| compound | space group | system | method | lowest optical-branch frequency at the BZ center (negative for an imaginary mode) [1/cm] |
|---|---|---|---|---|
| MoP | P6_3/mmc | +3% biaxial strain parallel to (0001), zero out-of-plane strain | GGA-PBEsol | 163.6 |